Zn4PtPd3Sr2 (space group P-4m2) by r2SCAN → electric field gradient Vzz at Sr 0.87 ×10²¹ V/m², η of the EFG at Sr 0.12, magnitude of CQ(Sr) 6.40 MHz, highest Sr NQR frequency 1.07 MHz